{"formula": "Sr2Al3Ge", "sg": "R-3m", "case": "with the lattice vectors of Sr2Al3Sn", "xc": "DFT-PBEsol", "ρab (phonon-limited, 300 K) [μΩ cm]": 33.17, "300 K lattice-scattering resistivity along c [μΩ cm]": 34.47, "λep": 0.657, "electronic mean free path ℓ at 300 K [nm]": 5.192}